Calculated properties

The (0 1 0) facet of KLiBr2 [Cmcm] (7.2 Å thick film) was studied in mBEEF, where its EA equals 2.49 eV.
A Cd-on-Au substitution in Ni2AuSn4 [R-3m] (1 in every 4 substituted) was studied in PET-OMat-S (machine-learned potential), where its energy of substitution equals 0.60 eV.
The (10-10) facet of Zr3Ir2PdAl3 [P-62m] (18.5 Å thick film) was studied in r2SCAN+SOC, where its density of states N(E) averaged over approximately E_F ± 0.2 eV equals 0.548 states/eV per atom.
Within HISS, the (1 0 0) facet of TiPt5 [Cmmm] (9.7 Å thick film) is found to have a work function of 5.11 eV.
The (101) surface of V4SiSb2 [I4/mcm] (10.5 Å film) was studied in WC, where its density of states N(E) averaged over approximately E_F ± 0.2 eV equals 0.965 states/eV per atom.
Within r²SCAN, the (11-20) facet of Co2NiCu [P3m1] (6.2 Å thick film) is found to have a net magnetization of 1.12 Bohr magnetons per atom.
Within HSE, a neutral Ni-on-In antisite in Ni4AuIn [F-43m] (supercell of 24 atoms) (remark: not the ground state; doubtful) is found to have a density of states N(E) averaged over approximately E_F ± 0.4 eV of 0.649 states/eV per atom.
The (1 1 0) facet of RuPd5GeSi2 [Amm2] (6.9 Å thick film) was studied in r2SCAN-L, where its work function equals 4.54 eV.
Within HSE, the (1 0 0) facet of YFePdSi2 [I-4m2] (7.9 Å thick film) is found to have a density of states N(E) averaged over approximately E_F ± 0.2 eV of 0.315 states/eV per atom, a spin polarisation of the electronic states near the Fermi level of 28.33 % and a largest local magnetic moment (spin contribution) of 2.577 Bohr magnetons.
Al2Ga4NP3As2 [Pm] was studied in GGA-PBEsol, where its cell volume per atom equals 19.3 Å3/atom.
Within r²SCAN, the (11-20) facet of Hf2NbMoC4 [R3m] (8.0 Å thick film) is found to have a density of states N(E) averaged over approximately E_F ± 0.2 eV of 0.326 states/eV per atom.
La2Zn2Al3 [Cmcm] was studied in HSEsol, where its density of states N(E) averaged over approximately E_F ± 0.4 eV equals 0.425 states/eV per atom, its G_H equals 49.73 GPa, its Hill Young's modulus E_H equals 120.5 GPa and its Hill-averaged Poisson ratio equals 0.211.
Within GGA-PBEsol, the (1 0 0) facet of Hf2Ni2Au [P4/mbm] (10.4 Å thick film) is found to have a density of states N(E) averaged over approximately E_F ± 0.2 eV of 0.616 states/eV per atom.
Within rVV10, Pd8Te [I4/mmm] is found to have a theoretical bandgap energy of 0.00 eV.
An In-on-Mg substitution (next to 6 Mg and 8 Y) in Mg3Y4Ga [P4/mmm] (1 in every 12 substituted) was studied in r2SCAN+D3(BJ), where its energy of substitution equals -1.33 eV.
Within GGA-PBEsol, a Mo-on-Ti substitution in β-Al2TiO5 (1 in every 6 substituted) (remark: doubtful: differences from other cells or methods may come from unequal k-meshes, smearings or other settings) is found to have a largest local magnetic moment (spin contribution) of 1.048 Bohr magnetons.